second transition state in the aqueous cleavage of the Si-Si bond of SiH(SiH3)(OH)-SiH3 (a cluster model of silicon) by HF with H3O⁺, 3 further explicit waters, etchant at 1 mol/L, its parts already together, associative path; at this point: H transfer by B3LYP-D4/C-PCM => Si-Si distance (bond to the leaving group) 2.349 Å, magnitude of the imaginary frequency 472 cm-1
transition state of the gas-phase addition Ta((CH3)3CN)(N(CH3)2)3 + Si2H6 → Ta(SiH3NC(CH3)3)(N(CH3)2)3(SiH3), singlet path by ωB97X-D3(BJ) => Si-Si distance (breaking bond) 2.47 Å, Si-Si Mayer bond order (breaking bond) 0.79, Ta-Si distance (forming bond) 2.95 Å, Ta-Si Mayer bond order (forming bond) 0.23, Si-N distance (forming bond) 1.89 Å, Si-N Mayer bond order (forming bond) 0.66
first transition state in the aqueous cleavage of the Si-Si bond of SiH2(SiH3)-SiH3 (a cluster model of silicon) by HF2⁻, 1 further explicit water, etchant at 1 mol/L, associative path; at this point: Si-F forms by B3LYP-D4/C-PCM => Si-Si distance (bond to the leaving group) 2.339 Å, magnitude of the imaginary frequency 92 cm-1, Si-F distance (forming bond) 2.192 Å, angle between the forming bond and the bond to the leaving group 86 degrees
fourth transition state in the aqueous cleavage of the Si-Si bond of SiF3-SiH(SiH3)2 (a cluster model of silicon) by OH⁻, 3 further explicit waters, etchant at 1 mol/L, associative path; at this point: H transfer by B3LYP-D4/C-PCM => Si-Si distance (bond to the leaving group) 4.682 Å, magnitude of the imaginary frequency 646 cm-1